K2Ca3Si3O10 [P-1, #2]; r2SCAN, of the electrons alone, at long wavelengths; refractive index 1.660; birefringence 0.009